DFT results

| Formula | Symmetry | Case | Theory | Remark | Result |
|---|---|---|---|---|---|
| B2 PdAl | Pm-3m | Ti substituting for Al, 1 in 16 | r2SCAN+D3(BJ)-ATM | - | DOS near E<sub>F</sub> (about ±0.4 eV) 0.391 states/eV per atom |
| ordered AlP<sub>0.75</sub>As<sub>0.25</sub> | I-42m, no. 121 | Ti<sub>Al</sub>, sublattice concentration 1/16 | MS-PBEl | - | calculated largest energy gap near the Fermi level 1.086 eV; calculated E<sub>LUMO</sub> − E<sub>HOMO</sub> 0.000 eV |
| Nb<sub>5</sub>Cr<sub>4</sub>Fe | P4/mmm, no. 123 | - | PBEsol+DMFT | - | max. long-lived d moment (PM state) 0.478 μ_B; largest equal-time local magnetic moment of any d shell 2.000 μ_B; quasiparticle mass renormalization 1.356 |
| Sr3MnN3 | Cmcm | Cd substituting for Mn, 1 in 4 | hybrid DFT (HSE06) | doubtful: the result may owe much to the strain of another method's geometry | calculated largest energy gap near the Fermi level 0.565 eV; calculated E<sub>LUMO</sub> − E<sub>HOMO</sub> 0.565 eV |
| TaCoTe<sub>5</sub> | Cmcm, no. 63 | nanosheet, 1L | MS-B86bl | - | electron work function 4.8 eV |
| ScTi<sub>3</sub>In<sub>3</sub> (0001) | P6<sub>3</sub>/m, no. 176 | d<sub>slab</sub> = 11.7 Å | HISS | - | electron work function 4.1 eV |
| ordered Cd<sub>0.25</sub>Hg<sub>0.75</sub>Te (11-20) | R3m, no. 160 | d<sub>slab</sub> = 9.2 Å | r2SCAN+D3(BJ)-ATM | doubtful: the cells may differ in a second way, such as a distortion that only some of them made, so their differences needn't come from the stated change | E<sub>vac</sub> − E<sub>CBM</sub> 4.1 eV |
| Rh5InAl4 | P4/mmm | Zn substituting for Al (site 1 of 2), 1 in 16 | DFT (PBEsol) | - | substitution energy E<sub>sub</sub> 1.1 eV |
| PdAuNiSn<sub>2</sub> (11-20) | P3m1, no. 156 | d<sub>slab</sub> = 8.7 Å | DFT (r2SCAN) | - | surface energy 0.9 J m-2 |
| Cd<sub>2</sub>Zn<sub>3</sub>S<sub>2</sub>Se<sub>3</sub> | Imm2, no. 44 | - | DFT (PBEsol) | - | lowest ω<sub>opt</sub>(Γ) (< 0 if imaginary) 34.27 1/cm |
| Y3ScO6 | R-3 | V substituting for Y, 1 in 12 | r2SCAN+rVV10 | - | M<sub>tot</sub> per cell 2 μ_B; largest local magnetic moment (spin contribution) 1.665 μ_B |
| Ba<sub>5</sub>CaAs<sub>6</sub> | Amm2, no. 38 | - | DFT (r2SCAN) | - | electron effective mass 0.29 m₀ |
| Y2Co4Si3P | P4mm | - | HISS | - | DOS near E<sub>F</sub> (about ±0.4 eV) 0.265 states/eV per atom; largest local magnetic moment (spin contribution) 0.907 μ_B |
| MnPt<sub>5</sub>P | P4/mmm, no. 123 | P<sub>i</sub><sup>0</sup>, 28-atom cell, chemical potentials of the pure elements | vdW-DF2 | doubtful: it includes the strain energy of another functional's geometry | E<sub>f</sub> 4.3 eV |
| Ge<sub>4</sub>S<sub>2</sub>SeTe (010) | P2<sub>1</sub>/m, no. 11 | d<sub>slab</sub> = 3.9 Å | WC | - | E<sub>vac</sub> − E<sub>CBM</sub> 4.0 eV |
| MgLa<sub>2</sub>Ir<sub>3</sub>Ge<sub>4</sub> | P-4m2, no. 115 | - | BEEF-vdW | - | DOS near E<sub>F</sub> (about ±0.4 eV) 0.612 states/eV per atom |